First-principles data

- K₂AgP [Cmcm, No. 63]: r2SCAN+rVV10 bulk modulus 27 GPa
- Y2Se3 [C2/c]: HSE calculated E_gap 2.07 eV
- BaNi2P4 [Immm]: r²SCAN worst-axis ρ0λ 29.3 ×10⁻¹⁶ Ω m²
- Y₂Ni₄CuGa₃ [P4̄m2, No. 115]: r²SCAN PDOS(EF) of yttrium 4d orbitals per eV per atom of Y 0.70, PDOS(EF) of nickel 3d orbitals per eV per atom of Ni 0.53, PDOS(EF) of copper 3d orbitals per eV per atom of Cu 0.13, PDOS(EF) of gallium 4s orbitals per eV per atom of Ga 0.042, PDOS(EF) of gallium 4p orbitals per eV per atom of Ga 0.47